First-principles data

| crystal | symmetry | method | result |
|---|---|---|---|
| monoclinic Na<sub>2</sub>Mn(SO<sub>4</sub>)F<sub>2</sub> | P2<sub>1</sub>/m, No. 11 | r2SCAN | magnetic moment 0.00 μB/atom |
| tetragonal MnMoO<sub>4</sub> | I4<sub>1</sub>/a, No. 88 | r2SCAN+U+rVV10 | minimum of the donor d character at the valence band edge and the acceptor d character at the conduction band edge 42 % |